Simulation summary

Compound  Case  Functional  Remark  Result
bare, unpassivated (110) RuAl  O atom (bonded to C and Ti, and to Al of the surface; one of 2 alike) of intact adsorbed Ti(OMe)4, adsorbed at a surface density of 1.00 × 10¹⁴ per cm²  r2SCAN ΔSCF on r2SCAN+rVV10 geometries  its lab check passed, but had no case like this  core-level O 1s binding energy (from the Fermi level, calibrated to one measured line) 531.25 eV
non-crystalline In-Ga oxide of metal composition In:Ga = 1:2  O atom (neighbours Ga at 1.86 Å (which has 5 O), In at 2.01 Å (5 O), In at 2.21 Å (5 O)), no defects, quench #2  HSE06 ΔSCF on r2SCAN geometries  not checked against measurements; a learned potential made the glass  core-level O 1s binding-energy shift (relative to its element's mean in the defect-free film) -0.31 eV
Y/Nb co-substituted Pca2₁ ZrO2 (Y on 3.12% of cation sites, Nb on 3.12% of cation sites)  0 GPa, Zr30YNbO64 quasirandom supercell, single configuration  LDA  not checked against measurements  lattice constant a 5.216 Å; lattice constant b 5.020 Å; lattice constant c 5.035 Å
Ti-doped polar orthorhombic HfO2 (Pca2₁) with Ti on 6.25% of cation sites  (111) film, -2% biaxial strain, one Hf30Ti2O64 SQS  r2SCAN+rVV10  not checked against measurements  mean static permittivity (at fixed strain) 21.3; static permittivity normal to the film (at fixed strain) 23.0; mean optical permittivity 4.89; static permittivity along the long axis a (at fixed strain) 19.1; static permittivity along b (at fixed strain) 23.0; static permittivity along the polar axis c (at fixed strain) 21.9